Calculated properties

Calculations on ordered AlP$_{0.5}$As$_{0.5}$ (space group No. 160) (+0.5% isotropic strain within the (0001) plane) with revPBE yield a computed energy gap of 1.47 eV. With HSE06, we obtain for a 2D sheet of PtZrS$_2$Te$_2$ (remark: doubtful: the gap is so narrow that the bands may be crossed or inverted) a computed energy gap of 0.12 eV. Calculations on Ta2W2Mo (space group Fmm2) (-2.4% uniaxial strain along [001], other dimensions held) with PBEsol yield a computed energy gap of 0.00 eV. Calculations on AlN (space group F-43m) (+2% uniaxial strain along [001]) with PBE0+D4 yield a computed energy gap of 5.18 eV. Measurements on unstrained AlN (zincblende, F-43m) find a band gap of 5.34 eV.